DFT-PBEsol run on In3RhCa2 (#166), zirconium-for-calcium substitution (Zr_Ca), 1-in-8 replacement finished: D(E) averaged from about 0.4 eV below to about 0.4 eV above EF = 0.575 states/eV per atom